DFT results

HSE06+D3(BJ) gives a 2D sheet of TaSe2 an E_vac − EF of 4.71 eV.

DFT (LDA) gives a 2D sheet of PbSnSe2 (bilayer, twist angle 180°, Pb above subsurface Se) (remark: doubtful) an E_vac − EF of 5.50 eV.

DFT (LDA) predicts that a 2D sheet of FeCl2 (bilayer, parallel stacking, Cl above subsurface Cl) has an E_vac − EF of 5.70 eV.

N12-SX gives a 2D sheet of HfBiTe (double layer, interlayer rotation 180°, Te at the Bi top site) (remark: doubtful) an E_vac − EF of 4.45 eV.